Simulation summary

crystal  space group  functional  result  experimental value
Fe₂NbV₃(PO₄)₆  P1, #1  r²SCAN+U shifted to the HSE06 gap  n at 589 nm along the indicatrix axis 59° from the crystallographic c axis 1.82; principal refractive index at 589 nm (54° from b) 1.84; n(589 nm) at 27° from the a axis 1.93  -
SrAg₂InS₄  I-42m, #121  r2SCAN meta-GGA  closest In–S contact distance 2.49 Å; closest Ag–S contact distance 2.54 Å; closest Sr–S contact distance 3.07 Å  -
Gd₃CuSiS₇  P6₃, #173  r2SCAN meta-GGA  Bader volume averaged over Gd sites 16.6 Å^3; Bader volume averaged over Cu sites 12.7 Å^3; Bader volume averaged over Si sites 5.3 Å^3; Bader volume averaged over S sites 25.5 Å^3  -
YRh₂Ga  Fm-3m, #225  r2SCAN meta-GGA  C11 235 GPa; C12 111 GPa; C44 47.5 GPa  -
Ca2YAgS4  P2/m  r²SCAN shifted to the HSE06 gap  refractive index extrapolated to infinite wavelength 2.32; high-frequency dielectric constant ε∞ 5.39; index of refraction at 589 nm 2.44; long-wavelength birefringence 0.046; optical anisotropy Δn (589 nm) 0.059; energy at which direct absorption first reaches 1 per micrometre 3.21 eV  -
Ba₂SnTe₄  P2₁/c, #14  r²SCAN+rVV10  hole mass 8° off the ab-plane normal 0.23 m₀; mh* along b 1.4 m₀; effective mass of holes at 8° to the a-axis 1.9 m₀  -
Y₂ScGa₂  P4/mbm, #127  r2SCAN meta-GGA  density of states at the Fermi level 0.67 per eV per atom  -
Ti₅PdPt₂  P-4m2, #115  r2SCAN meta-GGA  real part of the dielectric function at 633 nm -4.3; imaginary part of the dielectric constant at a wavelength of 633 nm 21  -
VPd₆Au₅  Immm, #71  r2SCAN meta-GGA  total magnetic moment per atom 0.0 μB/atom  -
monoclinic GaAlO₃  -  r2SCAN meta-GGA  Bader partial charge averaged over Ga sites 1.95 e; Bader partial charge averaged over Al sites 2.59 e; Bader partial charge averaged over O sites -1.51 e  -
Li2SrSnSe4  I-42m  r²SCAN+rVV10 shifted to the HSE06 gap  refractive index extrapolated to infinite wavelength 2.37; high-frequency dielectric constant ε∞ 5.60; index of refraction at 589 nm 2.52; long-wavelength birefringence 0.066; optical anisotropy Δn (589 nm) 0.089; energy at which direct absorption first reaches 1 per micrometre 3.32 eV  -
Y₂MgNiO₆  R-3, #148  HSE06 hybrid DFT  theoretical band gap 2.9 eV  -
β-sodium tetrahydroborate  P4₂/nmc, #137  r2SCAN meta-GGA  band-gap shift per unit pressure -25.8 meV/GPa; theoretical hydrostatic deformation potential of the gap (dE_g/dlnV) 0.57 eV; theoretical aV (lowest direct gap) 0.55 eV; bulk modulus of elasticity 22.2 GPa  bulk modulus 22.2 GPa (tetragonal)
Sc₄Ru₅Sn  P4/mmm, #123  r2SCAN meta-GGA  theoretical band gap in the presence of spin-orbit coupling 0.00 eV  -
ScTaNi2Sn2  Pmn21  HSE06 hybrid DFT  theoretical band gap 0.5 eV  -
trifluorosulfonium tetrafluoroborate ((SF₃)(BF₄))  Pnma, #62  r²SCAN+rVV10  mh* along b 4.8 m₀  -